LiAgGa2Te4 (I-4) (+3.6% uniaxial strain along [110]) was studied in r²SCAN, where its computed band gap equals 1.4 eV.